r2SCAN+U predicts that tetragonal magnesium zinc titanium oxide Mg30ZnTiO32 (P4/mmm) has a dNN(Mg–O) of 2.05 angstrom, a dNN(Zn–O) of 2.12 angstrom and a dNN(Ti–O) of 2.17 angstrom.
r2SCAN predicts that orthorhombic CsBePO4 (Pnma) has an elastic tensor component C44 of 65.9 GPa, an elastic tensor component C55 of 53.6 GPa and an elastic tensor component C66 of 30.9 GPa.
r2SCAN predicts that orthorhombic intermetallic TaGa2 (Cmcm) has a volume-normalized absorption cross section of a small nanosphere in water (400–700 nm) of 11 μm²/μm³ and a volume-normalized absorption cross section of a small nanosphere in water (700–1350 nm) of 5.8 μm²/μm³.
r2SCAN+rVV10 shifted to the HSE06 gap predicts that monoclinic VSb2Se4 (C2/m) has a long-wavelength refractive index of 3.28, an optical dielectric constant of 10.8, a n(589 nm) of 3.70, a Δn(λ → ∞) of 0.373, a birefringence at 589 nm of 0.739 and a direct absorption onset at α = 1 μm⁻¹ of 1.41 eV.
r2SCAN+rVV10 predicts that monoclinic Cs3CeSb2Te6 (C2/m) has an E_form of -0.96 eV/atom.
r2SCAN+rVV10 predicts that tetragonal cerium antimonide Ce2Sb (I4/mmm) has an average QTAIM atomic volume of Ce of 26.1 Å3 and an average QTAIM atomic volume of Sb of 38.7 Å3.
r2SCAN predicts that orthorhombic intermetallic NbRhZn2 (Pmmn) has a DOS at the Fermi level of 0.27 per eV per atom.
r2SCAN gives Y2AgAu3Al4 (P-4m2) a L* (CIELAB colour) of 74, a CIE a* of 8, a color parameter b* of 2 and a CIELAB chroma C* of 8.